Formula & Space group & Case & Method & Result & experiment \\
\hline
rutile MgF2 & P42/mnm & (110) surface, ending in F over Mg2F2, from the bulk band edges & hybrid DFT (HSE06) & electron affinity 1.94 eV & - \\
rock-salt NaCl & Fm-3m & (100) surface, ending in NaCl over NaCl, from the bulk band edges & DFT (r2SCAN) & ionization energy 6.99 eV & NaCl (Fm-3m): ionisation energy 9 eV \\
rutile stannic oxide & - & O vacancy neighboring Ga replacing Sn & hybrid DFT (HSE06) & transition level above valence band (+2/+1) 0.10 eV; transition level below conduction band (+2/+1) 2.75 eV & - \\
(112) tetragonal indium(III) sulfide surface & - & half a layer of InS₂ termination above InS₂ and S, from the bulk band edges & DFT (r2SCAN) & ionization energy 6.58 eV & - \\